Simulation summary

compound & case & method & remark & B–H distance in the transition state, breaking bond [Å] & imaginary frequency of the transition state (magnitude, rigid slab) [cm^-1] & net QTAIM charge on the adsorbate in the transition state [e] & ZPE correction to the forward barrier [eV] \\
\hline
the reaction BH3* → BH2* + H* on Mo(321) precovered with 3.0 (CH3)3CN per nm² & 1.67 nm² cell & rev-vdW-DF2 & the layer has a lower arrangement that the search missed; counts from the reactant's rearranged layer; the search may have missed a lower arrangement of the layer & 1.67 & 455 & -0.95 & -0.04 \\